Calculated properties

| Compound | Space group | Case | Method | Remark | Formation energy [eV/atom] | expt. |
|---|---|---|---|---|---|---|
| SrPd2BiP | I4mm | - | LDA | doubtful: it includes the strain energy of another functional's geometry | -0.68 | - |
| K2Na3F5 | I4/mmm | - | PET-MAD-S 1.6 (machine-learned potential) | - | -2.91 | - |
| GaInAs2 | P3m1 | - | PBEsol | - | -0.21 | - |
| PtInAl2 | P-3m1 | - | PET-OMAD-S (machine-learned potential) | - | -0.43 | - |
| rhombohedral Hf2Ti2VN5 | R-3m | - | PET-OMAD-S (machine-learned potential) | - | -1.76 | - |
| CaFCl | P4/nmm | - | LDA | - | -3.48 | - |
| orthorhombic LaMnCo | Imma | - | PET-OMat-S (machine-learned potential) | - | 0.04 | - |
| Ge2Sb2Se2Te3 | Cm | - | MACE-MPA-0 (machine-learned potential) | - | -0.13 | - |
| trigonal Nb4BPTe2 | P-3m1 | - | PBE | - | -0.48 | - |
| trigonal ScInN2 | P3m1 | - | LDA | doubtful: it includes the strain energy of another functional's geometry | -1.15 | - |
| orthorhombic MnZnO2 | Pmc21 | - | optB88-vdW | - | -1.63 | - |
| hexagonal TaScS2 | P-6m2 | - | PW91 | - | -1.00 | - |
| MoV3O8 | C2/m | - | TPSS | doubtful: it includes the strain energy of another functional's geometry | -2.23 | - |
| HfWCrC3 | P3m1 | - | PBEsol | doubtful: it includes the strain energy of another functional's geometry | -0.25 | - |
| orthorhombic Ir3CuAl12 | Pmm2 | - | r²SCAN+rVV10 | doubtful: it includes the strain energy of another functional's geometry | -0.53 | - |
| tetragonal AlBiO2Te | I4mm | - | LDA | doubtful: it includes the strain energy of another functional's geometry | -1.46 | - |
| Sn2GeC | Cm | - | PBE | doubtful: it includes the strain energy of another functional's geometry | 0.80 | - |
| cubic InS | Fm-3m | - | SevenNet-l3i5 (machine-learned potential) | - | -0.43 | InS (Pnnm): formation enthalpy = -138.1 kJ/mol (298.15 K) |
| orthorhombic K2PbO3 | Cmcm | - | PBE | - | -1.26 | - |
| trigonal Al3B3N5P | P3m1 | - | TPSS | doubtful: it includes the strain energy of another functional's geometry | -0.33 | - |
| trigonal PbGe11 | P3m1 | - | RPBE | - | 0.09 | - |
| monoclinic YNbO4 | P2/c | starting from a monoclinic Pc cell | PBE | doubtful: it includes the strain energy of another functional's geometry | -3.16 | - |
| MnFeCo2 | P4/mmm | - | LDA | doubtful: it includes the strain energy of another functional's geometry | 0.13 | - |
| hexagonal Ba3C | P63/mcm | - | PBEsol | - | 0.31 | - |
| alpha-Ga4GeO8 | - | - | LDA | doubtful: it includes the strain energy of another functional's geometry | -2.10 | - |
| orthorhombic TiWSi4 | Cmmm | - | r2SCAN | - | -0.34 | - |
| tetragonal Zn4ZrP2Sb2 | P4/mmm | - | PBEsol | - | -0.17 | - |
| monoclinic HfZr2TiN4 | P2/m | - | WC | doubtful: it includes the strain energy of another functional's geometry | -2.15 | - |
| trigonal NaGe2 | P-3m1 | - | PBEsol | - | -0.04 | - |
| Nb2CSn MAX phase | - | - | LAK | doubtful: it includes the strain energy of another functional's geometry | -0.42 | - |
| orthorhombic NbWHf2Ge8 | Pmmm | - | PBE+rVV10L | - | -0.24 | - |
| HgCdSTe | R3m | - | r2SCAN | - | -0.41 | - |